DFT-HSE06 predicts that the (0 0 1) facet of monoclinic CsAuTeSe2 [C2/c] (7.3 Å film) has an average nearest-neighbor distance of 2.683 Å, a slab thickness between the outermost nuclei of 6.582 Å and a closest atom–atom distance of 2.411 Å.
DFT-HSE06 predicts that the (0001) facet of rhombohedral V4Mo3 [R-3m] (18.6 Å film) has a calculated Eg of 0.00 eV.
r2SCAN+D3(BJ)-ATM+SOC predicts that the (11-20) facet of rhombohedral AuCu5Sn6 [R-3] (7.2 Å film) has a work function of 4.36 eV.
DFT-HSE06 predicts that the (001) surface of Pt8Te [I4/mmm] (5.9 Å film) (remark: doubtful: it includes the strain energy of another functional's geometry) has an E_surf of 1.61 J/m^2.
DFT-HSE06 predicts that Ga substituting for Al (10-fold site) in LaFe4Al8 [C2/m] (1 in 16) has a mean density of states in a window of roughly ±0.4 eV centred on EF of 0.297 states/eV per atom, a spin polarization around the Fermi energy of -23.73 %, a total spin magnetic moment of the cell of 20.8 Bohr magnetons and a largest single-site spin moment (m_max) of 2.874 Bohr magnetons.
DFT-HSE06 gives the (11-20) facet of rhombohedral Ag6InAl [R-3] (11.5 Å film) a mean density of states in a window of roughly ±0.2 eV centred on EF of 0.230 states/eV per atom.
DFT (LDA) predicts that neutral antisite lead on the sulfur sublattice (next to 3 Bi and 3 Pb) in trigonal Pb2Bi2S3Po2 [P-3m1] (36-atom cell) (remark: doubtful: the moment doesn't fit the electron count, so bands are partly filled on this k-mesh) has a total spin magnetic moment of the cell of 0.788 Bohr magnetons and a largest single-site spin moment (m_max) of 0.255 Bohr magnetons.
DFT-r2SCAN predicts that Pb substituting for Ti (8-fold site) in Ti5Sn3 [P63/mcm] (1 in 20) has a mean density of states in a window of roughly ±0.4 eV centred on EF of 0.867 states/eV per atom.